Q: What does WC give for antifluorite Mg₂C?
A: The V/N is 13.3 A^3/atom.

Q: What does HSE06+D3 give for Te₂As₂Se in R3̄m?
A: The V/N is 26.0 A^3/atom.

Q: What does GGA-PBEsol give for Rh₄Co in R3̄m?
A: The V/N is 13.0 A^3/atom.

Task: estimate the GGA-PBEsol result for Fe₃PtNi₂ in Cmmm.
Answer: V/N 11.7 A^3/atom

Task: estimate the GGA-PBEsol result for ordered Mg₀.₅Cd₀.₂₅Zn₀.₂₅O in Cmmm.
Answer: V/N 10.5 A^3/atom

Q: What does GGA-PBEsol give for V₃P in I4̄?
A: The V/N is 12.5 A^3/atom.

Task: estimate the GAM result for In2PSb in I-42d.
Answer: V/N 31.8 A^3/atom

Q: What does GGA-PBEsol give for Mo4Rh8Co3Ni in Cm?
A: The V/N is 13.0 A^3/atom.